Relaxed structures from a DFT study of NiAl (Pm-3m); under a constant hydrostatic tension of 2 GPa, in tension along [100]

They can include metastable forms, forms that only their symmetry keeps from distorting, and reference structures, such as a clean host or a free molecule. Many lattices were held, and may come from another functional.

The crystal (NiAl), relaxed in r2SCAN with its tensile strain held at 1% and its other strains free, under a hydrostatic tension of 2 GPa:
{"group": "P4/mmm", "cell": {"a": 2.86, "c": 2.9}, "sites": [["Al", "1d", 0.5, 0.5, 0.5], ["Ni", "1a", 0, 0, 0]]}

The crystal (NiAl), relaxed in r2SCAN with its tensile strain held at 2.5% and its other strains free, under a hydrostatic tension of 2 GPa:
{"group": "P4/mmm", "cell": {"a": 2.844, "c": 2.943}, "sites": [["Al", "1d", 0.5, 0.5, 0.5], ["Ni", "1a", 0, 0, 0]]}

The crystal (NiAl), relaxed in r2SCAN with its tensile strain held at 5% and its other strains free, under a hydrostatic tension of 2 GPa:
{"group": "P4/mmm", "cell": {"a": 2.816, "c": 3.015}, "sites": [["Al", "1d", 0.5, 0.5, 0.5], ["Ni", "1a", 0, 0, 0]]}

The crystal (NiAl), relaxed in r2SCAN with its tensile strain held at 7.5% and its other strains free, under a hydrostatic tension of 2 GPa:
{"group": "P4/mmm", "cell": {"a": 2.79, "c": 3.087}, "sites": [["Al", "1d", 0.5, 0.5, 0.5], ["Ni", "1a", 0, 0, 0]]}

The crystal (NiAl), relaxed in r2SCAN with its tensile strain held at 10% and its other strains free, under a hydrostatic tension of 2 GPa:
{"group": "P4/mmm", "cell": {"a": 2.764, "c": 3.158}, "sites": [["Al", "1d", 0.5, 0.5, 0.5], ["Ni", "1a", 0, 0, 0]]}

The crystal (NiAl), relaxed in r2SCAN with its tensile strain held at 12.5% and its other strains free, under a hydrostatic tension of 2 GPa:
{"group": "P4/mmm", "cell": {"a": 2.739, "c": 3.23}, "sites": [["Al", "1d", 0.5, 0.5, 0.5], ["Ni", "1a", 0, 0, 0]]}

The crystal (NiAl), relaxed in r2SCAN with its tensile strain held at 15% and its other strains free, under a hydrostatic tension of 2 GPa:
{"group": "P4/mmm", "cell": {"a": 2.713, "c": 3.302}, "sites": [["Al", "1d", 0.5, 0.5, 0.5], ["Ni", "1a", 0, 0, 0]]}

The crystal (NiAl), relaxed in r2SCAN with its tensile strain held at 17.5% and its other strains free, under a hydrostatic tension of 2 GPa:
{"group": "P4/mmm", "cell": {"a": 2.691, "c": 3.374}, "sites": [["Al", "1d", 0.5, 0.5, 0.5], ["Ni", "1a", 0, 0, 0]]}

The crystal (NiAl), relaxed in r2SCAN with its tensile strain held at 20% and its other strains free, under a hydrostatic tension of 2 GPa:
{"group": "P4/mmm", "cell": {"a": 2.669, "c": 3.446}, "sites": [["Al", "1d", 0.5, 0.5, 0.5], ["Ni", "1a", 0, 0, 0]]}

The crystal (NiAl), relaxed in r2SCAN with its tensile strain held at 22.5% and its other strains free, under a hydrostatic tension of 2 GPa:
{"group": "P4/mmm", "cell": {"a": 2.647, "c": 3.517}, "sites": [["Al", "1d", 0.5, 0.5, 0.5], ["Ni", "1a", 0, 0, 0]]}

The crystal (NiAl), relaxed in r2SCAN with its tensile strain held at 25% and its other strains free, under a hydrostatic tension of 2 GPa:
{"group": "P4/mmm", "cell": {"a": 2.628, "c": 3.589}, "sites": [["Al", "1d", 0.5, 0.5, 0.5], ["Ni", "1a", 0, 0, 0]]}

The crystal (NiAl), relaxed in r2SCAN with its tensile strain held at 27.5% and its other strains free, under a hydrostatic tension of 2 GPa:
{"group": "P4/mmm", "cell": {"a": 2.612, "c": 3.661}, "sites": [["Al", "1d", 0.5, 0.5, 0.5], ["Ni", "1a", 0, 0, 0]]}

The crystal (NiAl), relaxed in r2SCAN with its tensile strain held at 30% and its other strains free, under a hydrostatic tension of 2 GPa:
{"group": "P4/mmm", "cell": {"a": 2.599, "c": 3.733}, "sites": [["Al", "1d", 0.5, 0.5, 0.5], ["Ni", "1a", 0, 0, 0]]}

The crystal (NiAl), relaxed in r2SCAN with its tensile strain held at 32.5% and its other strains free, under a hydrostatic tension of 2 GPa:
{"group": "P4/mmm", "cell": {"a": 2.59, "c": 3.805}, "sites": [["Al", "1d", 0.5, 0.5, 0.5], ["Ni", "1a", 0, 0, 0]]}

The crystal (NiAl), relaxed in r2SCAN with its tensile strain held at 35% and its other strains free, under a hydrostatic tension of 2 GPa:
{"group": "P4/mmm", "cell": {"a": 2.582, "c": 3.876}, "sites": [["Al", "1d", 0.5, 0.5, 0.5], ["Ni", "1a", 0, 0, 0]]}

The crystal (NiAl), relaxed in r2SCAN with its tensile strain held at 37.5% and its other strains free, under a hydrostatic tension of 2 GPa:
{"group": "P4/mmm", "cell": {"a": 2.574, "c": 3.948}, "sites": [["Al", "1d", 0.5, 0.5, 0.5], ["Ni", "1a", 0, 0, 0]]}

The crystal (NiAl), relaxed in r2SCAN with its tensile strain held at 40% and its other strains free, under a hydrostatic tension of 2 GPa:
{"group": "P4/mmm", "cell": {"a": 2.569, "c": 4.02}, "sites": [["Al", "1d", 0.5, 0.5, 0.5], ["Ni", "1a", 0, 0, 0]]}

The crystal (NiAl), relaxed in r2SCAN with its tensile strain held at 42.5% and its other strains free, under a hydrostatic tension of 2 GPa:
{"group": "P4/mmm", "cell": {"a": 2.565, "c": 4.092}, "sites": [["Al", "1d", 0.5, 0.5, 0.5], ["Ni", "1a", 0, 0, 0]]}

The crystal (NiAl), relaxed in r2SCAN with its tensile strain held at 45% and its other strains free, under a hydrostatic tension of 2 GPa:
{"group": "P4/mmm", "cell": {"a": 2.561, "c": 4.163}, "sites": [["Al", "1d", 0.5, 0.5, 0.5], ["Ni", "1a", 0, 0, 0]]}

The crystal (NiAl), relaxed in r2SCAN with its tensile strain held at 47.5% and its other strains free, under a hydrostatic tension of 2 GPa:
{"group": "P4/mmm", "cell": {"a": 2.558, "c": 4.235}, "sites": [["Al", "1d", 0.5, 0.5, 0.5], ["Ni", "1a", 0, 0, 0]]}

The crystal (NiAl), relaxed in r2SCAN with its tensile strain held at 50% and its other strains free, under a hydrostatic tension of 2 GPa:
{"group": "P4/mmm", "cell": {"a": 2.555, "c": 4.307}, "sites": [["Al", "1d", 0.5, 0.5, 0.5], ["Ni", "1a", 0, 0, 0]]}

The crystal (NiAl), relaxed in r2SCAN with its tensile strain held at 52.5% and its other strains free, under a hydrostatic tension of 2 GPa:
{"group": "P4/mmm", "cell": {"a": 2.553, "c": 4.379}, "sites": [["Al", "1d", 0.5, 0.5, 0.5], ["Ni", "1a", 0, 0, 0]]}

The crystal (NiAl), relaxed in r2SCAN with its tensile strain held at 55% and its other strains free, under a hydrostatic tension of 2 GPa:
{"group": "P4/mmm", "cell": {"a": 2.55, "c": 4.451}, "sites": [["Al", "1d", 0.5, 0.5, 0.5], ["Ni", "1a", 0, 0, 0]]}

The crystal (NiAl), relaxed in r2SCAN with its tensile strain held at 57.5% and its other strains free, under a hydrostatic tension of 2 GPa:
{"group": "P4/mmm", "cell": {"a": 2.548, "c": 4.522}, "sites": [["Al", "1d", 0.5, 0.5, 0.5], ["Ni", "1a", 0, 0, 0]]}

The crystal (NiAl), relaxed in r2SCAN with its tensile strain held at 62.5% and its other strains free, under a hydrostatic tension of 2 GPa:
{"group": "P4/mmm", "cell": {"a": 2.544, "c": 4.666}, "sites": [["Al", "1d", 0.5, 0.5, 0.5], ["Ni", "1a", 0, 0, 0]]}

The crystal (NiAl), relaxed in r2SCAN with its tensile strain held at 65% and its other strains free, under a hydrostatic tension of 2 GPa:
{"group": "P4/mmm", "cell": {"a": 2.542, "c": 4.738}, "sites": [["Al", "1d", 0.5, 0.5, 0.5], ["Ni", "1a", 0, 0, 0]]}

The crystal (NiAl), relaxed in r2SCAN with its tensile strain held at 67.5% and its other strains free, under a hydrostatic tension of 2 GPa:
{"group": "P4/mmm", "cell": {"a": 2.54, "c": 4.81}, "sites": [["Al", "1d", 0.5, 0.5, 0.5], ["Ni", "1a", 0, 0, 0]]}

The crystal (NiAl), relaxed in r2SCAN with its tensile strain held at 60% and its other strains free, under a hydrostatic tension of 2 GPa:
{"group": "P4/mmm", "cell": {"a": 2.547, "c": 4.594}, "sites": [["Al", "1d", 0.5, 0.5, 0.5], ["Ni", "1a", 0, 0, 0]]}

The crystal (NiAl), relaxed in PBEsol with its tensile strain held at 1% and its other strains free, under a hydrostatic tension of 2 GPa:
{"group": "P4/mmm", "cell": {"a": 2.864, "c": 2.904}, "sites": [["Al", "1d", 0.5, 0.5, 0.5], ["Ni", "1a", 0, 0, 0]]}

The crystal (NiAl), relaxed in PBEsol with its tensile strain held at 2.5% and its other strains free, under a hydrostatic tension of 2 GPa:
{"group": "P4/mmm", "cell": {"a": 2.847, "c": 2.947}, "sites": [["Al", "1d", 0.5, 0.5, 0.5], ["Ni", "1a", 0, 0, 0]]}

The crystal (NiAl), relaxed in PBEsol with its tensile strain held at 5% and its other strains free, under a hydrostatic tension of 2 GPa:
{"group": "P4/mmm", "cell": {"a": 2.819, "c": 3.019}, "sites": [["Al", "1d", 0.5, 0.5, 0.5], ["Ni", "1a", 0, 0, 0]]}

The crystal (NiAl), relaxed in PBEsol with its tensile strain held at 7.5% and its other strains free, under a hydrostatic tension of 2 GPa:
{"group": "P4/mmm", "cell": {"a": 2.792, "c": 3.091}, "sites": [["Al", "1d", 0.5, 0.5, 0.5], ["Ni", "1a", 0, 0, 0]]}

The crystal (NiAl), relaxed in PBEsol with its tensile strain held at 10% and its other strains free, under a hydrostatic tension of 2 GPa:
{"group": "P4/mmm", "cell": {"a": 2.766, "c": 3.163}, "sites": [["Al", "1d", 0.5, 0.5, 0.5], ["Ni", "1a", 0, 0, 0]]}

The crystal (NiAl), relaxed in PBEsol with its tensile strain held at 12.5% and its other strains free, under a hydrostatic tension of 2 GPa:
{"group": "P4/mmm", "cell": {"a": 2.741, "c": 3.235}, "sites": [["Al", "1d", 0.5, 0.5, 0.5], ["Ni", "1a", 0, 0, 0]]}

The crystal (NiAl), relaxed in PBEsol with its tensile strain held at 15% and its other strains free, under a hydrostatic tension of 2 GPa:
{"group": "P4/mmm", "cell": {"a": 2.717, "c": 3.307}, "sites": [["Al", "1d", 0.5, 0.5, 0.5], ["Ni", "1a", 0, 0, 0]]}

The crystal (NiAl), relaxed in PBEsol with its tensile strain held at 17.5% and its other strains free, under a hydrostatic tension of 2 GPa:
{"group": "P4/mmm", "cell": {"a": 2.694, "c": 3.379}, "sites": [["Al", "1d", 0.5, 0.5, 0.5], ["Ni", "1a", 0, 0, 0]]}

The crystal (NiAl), relaxed in PBEsol with its tensile strain held at 20% and its other strains free, under a hydrostatic tension of 2 GPa:
{"group": "P4/mmm", "cell": {"a": 2.672, "c": 3.451}, "sites": [["Al", "1d", 0.5, 0.5, 0.5], ["Ni", "1a", 0, 0, 0]]}

The crystal (NiAl), relaxed in PBEsol with its tensile strain held at 22.5% and its other strains free, under a hydrostatic tension of 2 GPa:
{"group": "P4/mmm", "cell": {"a": 2.65, "c": 3.523}, "sites": [["Al", "1d", 0.5, 0.5, 0.5], ["Ni", "1a", 0, 0, 0]]}

The crystal (NiAl), relaxed in PBEsol with its tensile strain held at 25% and its other strains free, under a hydrostatic tension of 2 GPa:
{"group": "P4/mmm", "cell": {"a": 2.631, "c": 3.594}, "sites": [["Al", "1d", 0.5, 0.5, 0.5], ["Ni", "1a", 0, 0, 0]]}

The crystal (NiAl), relaxed in PBEsol with its tensile strain held at 27.5% and its other strains free, under a hydrostatic tension of 2 GPa:
{"group": "P4/mmm", "cell": {"a": 2.615, "c": 3.666}, "sites": [["Al", "1d", 0.5, 0.5, 0.5], ["Ni", "1a", 0, 0, 0]]}

The crystal (NiAl), relaxed in PBEsol with its tensile strain held at 30% and its other strains free, under a hydrostatic tension of 2 GPa:
{"group": "P4/mmm", "cell": {"a": 2.602, "c": 3.738}, "sites": [["Al", "1d", 0.5, 0.5, 0.5], ["Ni", "1a", 0, 0, 0]]}

The crystal (NiAl), relaxed in PBEsol with its tensile strain held at 32.5% and its other strains free, under a hydrostatic tension of 2 GPa:
{"group": "P4/mmm", "cell": {"a": 2.592, "c": 3.81}, "sites": [["Al", "1d", 0.5, 0.5, 0.5], ["Ni", "1a", 0, 0, 0]]}

The crystal (NiAl), relaxed in PBEsol with its tensile strain held at 35% and its other strains free, under a hydrostatic tension of 2 GPa:
{"group": "P4/mmm", "cell": {"a": 2.584, "c": 3.882}, "sites": [["Al", "1d", 0.5, 0.5, 0.5], ["Ni", "1a", 0, 0, 0]]}

The crystal (NiAl), relaxed in PBEsol with its tensile strain held at 37.5% and its other strains free, under a hydrostatic tension of 2 GPa:
{"group": "P4/mmm", "cell": {"a": 2.577, "c": 3.954}, "sites": [["Al", "1d", 0.5, 0.5, 0.5], ["Ni", "1a", 0, 0, 0]]}

The crystal (NiAl), relaxed in PBEsol with its tensile strain held at 40% and its other strains free, under a hydrostatic tension of 2 GPa:
{"group": "P4/mmm", "cell": {"a": 2.572, "c": 4.026}, "sites": [["Al", "1d", 0.5, 0.5, 0.5], ["Ni", "1a", 0, 0, 0]]}

The crystal (NiAl), relaxed in PBEsol with its tensile strain held at 42.5% and its other strains free, under a hydrostatic tension of 2 GPa:
{"group": "P4/mmm", "cell": {"a": 2.567, "c": 4.098}, "sites": [["Al", "1d", 0.5, 0.5, 0.5], ["Ni", "1a", 0, 0, 0]]}

The crystal (NiAl), relaxed in PBEsol with its tensile strain held at 45% and its other strains free, under a hydrostatic tension of 2 GPa:
{"group": "P4/mmm", "cell": {"a": 2.563, "c": 4.17}, "sites": [["Al", "1d", 0.5, 0.5, 0.5], ["Ni", "1a", 0, 0, 0]]}

The crystal (NiAl), relaxed in PBEsol with its tensile strain held at 47.5% and its other strains free, under a hydrostatic tension of 2 GPa:
{"group": "P4/mmm", "cell": {"a": 2.56, "c": 4.241}, "sites": [["Al", "1d", 0.5, 0.5, 0.5], ["Ni", "1a", 0, 0, 0]]}

The crystal (NiAl), relaxed in PBEsol with its tensile strain held at 50% and its other strains free, under a hydrostatic tension of 2 GPa:
{"group": "P4/mmm", "cell": {"a": 2.557, "c": 4.313}, "sites": [["Al", "1d", 0.5, 0.5, 0.5], ["Ni", "1a", 0, 0, 0]]}

The crystal (NiAl), relaxed in PBEsol with its tensile strain held at 52.5% and its other strains free, under a hydrostatic tension of 2 GPa:
{"group": "P4/mmm", "cell": {"a": 2.555, "c": 4.385}, "sites": [["Al", "1d", 0.5, 0.5, 0.5], ["Ni", "1a", 0, 0, 0]]}

The crystal (NiAl), relaxed in PBEsol with its tensile strain held at 55% and its other strains free, under a hydrostatic tension of 2 GPa:
{"group": "P4/mmm", "cell": {"a": 2.552, "c": 4.457}, "sites": [["Al", "1d", 0.5, 0.5, 0.5], ["Ni", "1a", 0, 0, 0]]}

The crystal (NiAl), relaxed in PBEsol with its tensile strain held at 60% and its other strains free, under a hydrostatic tension of 2 GPa:
{"group": "P4/mmm", "cell": {"a": 2.547, "c": 4.601}, "sites": [["Al", "1d", 0.5, 0.5, 0.5], ["Ni", "1a", 0, 0, 0]]}

The crystal (NiAl), relaxed in PBEsol with its tensile strain held at 62.5% and its other strains free, under a hydrostatic tension of 2 GPa:
{"group": "P4/mmm", "cell": {"a": 2.544, "c": 4.673}, "sites": [["Al", "1d", 0.5, 0.5, 0.5], ["Ni", "1a", 0, 0, 0]]}

The crystal (NiAl), relaxed in PBEsol with its tensile strain held at 65% and its other strains free, under a hydrostatic tension of 2 GPa:
{"group": "P4/mmm", "cell": {"a": 2.541, "c": 4.745}, "sites": [["Al", "1d", 0.5, 0.5, 0.5], ["Ni", "1a", 0, 0, 0]]}

The crystal (NiAl), relaxed in PBEsol with its tensile strain held at 57.5% and its other strains free, under a hydrostatic tension of 2 GPa:
{"group": "P4/mmm", "cell": {"a": 2.549, "c": 4.529}, "sites": [["Al", "1d", 0.5, 0.5, 0.5], ["Ni", "1a", 0, 0, 0]]}

The crystal (NiAl), relaxed in RPBE with its tensile strain held at 1% and its other strains free, under a hydrostatic tension of 2 GPa:
{"group": "P4/mmm", "cell": {"a": 2.918, "c": 2.959}, "sites": [["Al", "1d", 0.5, 0.5, 0.5], ["Ni", "1a", 0, 0, 0]]}

The crystal (NiAl), relaxed in RPBE with its tensile strain held at 2.5% and its other strains free, under a hydrostatic tension of 2 GPa:
{"group": "P4/mmm", "cell": {"a": 2.9, "c": 3.003}, "sites": [["Al", "1d", 0.5, 0.5, 0.5], ["Ni", "1a", 0, 0, 0]]}

The crystal (NiAl), relaxed in RPBE with its tensile strain held at 5% and its other strains free, under a hydrostatic tension of 2 GPa:
{"group": "P4/mmm", "cell": {"a": 2.872, "c": 3.076}, "sites": [["Al", "1d", 0.5, 0.5, 0.5], ["Ni", "1a", 0, 0, 0]]}

The crystal (NiAl), relaxed in RPBE with its tensile strain held at 7.5% and its other strains free, under a hydrostatic tension of 2 GPa:
{"group": "P4/mmm", "cell": {"a": 2.845, "c": 3.149}, "sites": [["Al", "1d", 0.5, 0.5, 0.5], ["Ni", "1a", 0, 0, 0]]}

The crystal (NiAl), relaxed in RPBE with its tensile strain held at 10% and its other strains free, under a hydrostatic tension of 2 GPa:
{"group": "P4/mmm", "cell": {"a": 2.818, "c": 3.222}, "sites": [["Al", "1d", 0.5, 0.5, 0.5], ["Ni", "1a", 0, 0, 0]]}

The crystal (NiAl), relaxed in RPBE with its tensile strain held at 12.5% and its other strains free, under a hydrostatic tension of 2 GPa:
{"group": "P4/mmm", "cell": {"a": 2.793, "c": 3.296}, "sites": [["Al", "1d", 0.5, 0.5, 0.5], ["Ni", "1a", 0, 0, 0]]}

The crystal (NiAl), relaxed in RPBE with its tensile strain held at 15% and its other strains free, under a hydrostatic tension of 2 GPa:
{"group": "P4/mmm", "cell": {"a": 2.768, "c": 3.369}, "sites": [["Al", "1d", 0.5, 0.5, 0.5], ["Ni", "1a", 0, 0, 0]]}

The crystal (NiAl), relaxed in RPBE with its tensile strain held at 17.5% and its other strains free, under a hydrostatic tension of 2 GPa:
{"group": "P4/mmm", "cell": {"a": 2.745, "c": 3.442}, "sites": [["Al", "1d", 0.5, 0.5, 0.5], ["Ni", "1a", 0, 0, 0]]}

The crystal (NiAl), relaxed in RPBE with its tensile strain held at 20% and its other strains free, under a hydrostatic tension of 2 GPa:
{"group": "P4/mmm", "cell": {"a": 2.723, "c": 3.515}, "sites": [["Al", "1d", 0.5, 0.5, 0.5], ["Ni", "1a", 0, 0, 0]]}

The crystal (NiAl), relaxed in RPBE with its tensile strain held at 22.5% and its other strains free, under a hydrostatic tension of 2 GPa:
{"group": "P4/mmm", "cell": {"a": 2.702, "c": 3.588}, "sites": [["Al", "1d", 0.5, 0.5, 0.5], ["Ni", "1a", 0, 0, 0]]}

The crystal (NiAl), relaxed in RPBE with its tensile strain held at 25% and its other strains free, under a hydrostatic tension of 2 GPa:
{"group": "P4/mmm", "cell": {"a": 2.683, "c": 3.662}, "sites": [["Al", "1d", 0.5, 0.5, 0.5], ["Ni", "1a", 0, 0, 0]]}

The crystal (NiAl), relaxed in RPBE with its tensile strain held at 27.5% and its other strains free, under a hydrostatic tension of 2 GPa:
{"group": "P4/mmm", "cell": {"a": 2.667, "c": 3.735}, "sites": [["Al", "1d", 0.5, 0.5, 0.5], ["Ni", "1a", 0, 0, 0]]}

The crystal (NiAl), relaxed in RPBE with its tensile strain held at 30% and its other strains free, under a hydrostatic tension of 2 GPa:
{"group": "P4/mmm", "cell": {"a": 2.654, "c": 3.808}, "sites": [["Al", "1d", 0.5, 0.5, 0.5], ["Ni", "1a", 0, 0, 0]]}

The crystal (NiAl), relaxed in RPBE with its tensile strain held at 32.5% and its other strains free, under a hydrostatic tension of 2 GPa:
{"group": "P4/mmm", "cell": {"a": 2.644, "c": 3.881}, "sites": [["Al", "1d", 0.5, 0.5, 0.5], ["Ni", "1a", 0, 0, 0]]}

The crystal (NiAl), relaxed in RPBE with its tensile strain held at 35% and its other strains free, under a hydrostatic tension of 2 GPa:
{"group": "P4/mmm", "cell": {"a": 2.636, "c": 3.955}, "sites": [["Al", "1d", 0.5, 0.5, 0.5], ["Ni", "1a", 0, 0, 0]]}

The crystal (NiAl), relaxed in RPBE with its tensile strain held at 37.5% and its other strains free, under a hydrostatic tension of 2 GPa:
{"group": "P4/mmm", "cell": {"a": 2.629, "c": 4.028}, "sites": [["Al", "1d", 0.5, 0.5, 0.5], ["Ni", "1a", 0, 0, 0]]}

The crystal (NiAl), relaxed in RPBE with its tensile strain held at 40% and its other strains free, under a hydrostatic tension of 2 GPa:
{"group": "P4/mmm", "cell": {"a": 2.624, "c": 4.101}, "sites": [["Al", "1d", 0.5, 0.5, 0.5], ["Ni", "1a", 0, 0, 0]]}

The crystal (NiAl), relaxed in RPBE with its tensile strain held at 42.5% and its other strains free, under a hydrostatic tension of 2 GPa:
{"group": "P4/mmm", "cell": {"a": 2.62, "c": 4.174}, "sites": [["Al", "1d", 0.5, 0.5, 0.5], ["Ni", "1a", 0, 0, 0]]}

The crystal (NiAl), relaxed in RPBE with its tensile strain held at 45% and its other strains free, under a hydrostatic tension of 2 GPa:
{"group": "P4/mmm", "cell": {"a": 2.616, "c": 4.248}, "sites": [["Al", "1d", 0.5, 0.5, 0.5], ["Ni", "1a", 0, 0, 0]]}

The crystal (NiAl), relaxed in RPBE with its tensile strain held at 47.5% and its other strains free, under a hydrostatic tension of 2 GPa:
{"group": "P4/mmm", "cell": {"a": 2.614, "c": 4.321}, "sites": [["Al", "1d", 0.5, 0.5, 0.5], ["Ni", "1a", 0, 0, 0]]}

The crystal (NiAl), relaxed in RPBE with its tensile strain held at 50% and its other strains free, under a hydrostatic tension of 2 GPa:
{"group": "P4/mmm", "cell": {"a": 2.611, "c": 4.394}, "sites": [["Al", "1d", 0.5, 0.5, 0.5], ["Ni", "1a", 0, 0, 0]]}

The crystal (NiAl), relaxed in RPBE with its tensile strain held at 52.5% and its other strains free, under a hydrostatic tension of 2 GPa:
{"group": "P4/mmm", "cell": {"a": 2.609, "c": 4.467}, "sites": [["Al", "1d", 0.5, 0.5, 0.5], ["Ni", "1a", 0, 0, 0]]}

The crystal (NiAl), relaxed in RPBE with its tensile strain held at 55% and its other strains free, under a hydrostatic tension of 2 GPa:
{"group": "P4/mmm", "cell": {"a": 2.607, "c": 4.541}, "sites": [["Al", "1d", 0.5, 0.5, 0.5], ["Ni", "1a", 0, 0, 0]]}

The crystal (NiAl), relaxed in RPBE with its tensile strain held at 60% and its other strains free, under a hydrostatic tension of 2 GPa:
{"group": "P4/mmm", "cell": {"a": 2.603, "c": 4.687}, "sites": [["Al", "1d", 0.5, 0.5, 0.5], ["Ni", "1a", 0, 0, 0]]}

The crystal (NiAl), relaxed in RPBE with its tensile strain held at 62.5% and its other strains free, under a hydrostatic tension of 2 GPa:
{"group": "P4/mmm", "cell": {"a": 2.6, "c": 4.76}, "sites": [["Al", "1d", 0.5, 0.5, 0.5], ["Ni", "1a", 0, 0, 0]]}

The crystal (NiAl), relaxed in RPBE with its tensile strain held at 65% and its other strains free, under a hydrostatic tension of 2 GPa:
{"group": "P4/mmm", "cell": {"a": 2.598, "c": 4.833}, "sites": [["Al", "1d", 0.5, 0.5, 0.5], ["Ni", "1a", 0, 0, 0]]}

The crystal (NiAl), relaxed in RPBE with its tensile strain held at 57.5% and its other strains free, under a hydrostatic tension of 2 GPa:
{"group": "P4/mmm", "cell": {"a": 2.605, "c": 4.614}, "sites": [["Al", "1d", 0.5, 0.5, 0.5], ["Ni", "1a", 0, 0, 0]]}
